DFT results

LDA on r2SCAN+rVV10 geometries predicts that a free-standing (110) film of 5 cation layers cut from tetragonal (P42/nmc) Hf0.5Zr0.5O2 (indexed on a 3.6 × 3.6 × 5.2 Å cell, Hf and Zr in alternate planes, bare) (remark: not checked against measurements) has a ΔE<sub>bulk</sub> of the parent phase relative to the m-phase (P21/c) of 84.7 meV per cation.

r2SCAN+rVV10 gives a free-standing HfO<sub>2</sub> slab (parent phase: polar orthorhombic Pca21, orientation: (011), cation layers: 4) (polar axis c, 1×2 cell, with 1 × (O²⁻ added on the positive face and O²⁻ taken off on the negative face) per 74 Å² cell, faces named by its polarization as cut) (remark: not checked against measurements) a ΔE<sub>bulk</sub> of the parent phase relative to the m-phase (P21/c) of 44.8 meV per cation.

HSE06 on r2SCAN+rVV10 geometries gives a free-standing ZrO<sub>2</sub> slab (parent phase: polar orthorhombic Pca21, orientation: (011), cation layers: 8) (polar axis c, with 3 × (O replaced by NH) on each face per 38 Å² cell) (remark: not checked against measurements) a ΔE<sub>bulk</sub> of the parent phase relative to the m-phase (P21/c) of 62.7 meV per cation.